Calculated properties

NaTlO2 (R-3m) (temperature: 300) was studied in Boltzmann equation in PET-MAD (on a structure that the potential relaxed and DFT didn't), where its Λ_50 at room temperature (phonon BTE, MLIP) equals 18.5 nm.

Within an independent-particle absorption spectrum (r²SCAN+rVV10, shifted to G0W0's gap), NaNbTe2 (R3m) is found to have a theoretical offset of the absorption edge above E_g of 0.37 eV.